r²SCAN+D3(BJ) run on TiBr2I [Cmcm] (remark: doubtful: the cell's symmetry or starting geometry may have kept it from a lower structure) finished: net magnetization = 0.04 μ_B/atom
HSE12s run on NpOS [P4/nmm] finished: net magnetization = 1.00 μ_B/atom
N12 run on intermetallic Fe2Ni3Cu(1 1 0) surface [P4/mmm], t_film = 7.0 Å finished: net magnetization = 1.14 μ_B/atom
r2SCAN run on intermetallic RuNi5Cu2 [Immm] finished: net magnetization = 0.59 μ_B/atom
PBEsol+SOC run on L12 Co3Pd(1 1 1) surface, t_film = 4.1 Å finished: net magnetization = 1.44 μ_B/atom
LDA run on intermetallic Nb4W3Mo4, (110) thin film, film thickness ~9 Å, plane indexed on the ordered lattice, Co replacing the outermost W atoms finished: net magnetization = 0.01 μ_B/atom
r2SCAN run on intermetallic IrCo2 [C2/m] finished: net magnetization = 1.43 μ_B/atom
HSE06 run on manganese aluminum oxide Mn2AlO6 [P-31m], (10-10) slab, t_film = 8.1 Å finished: net magnetization = 0.56 μ_B/atom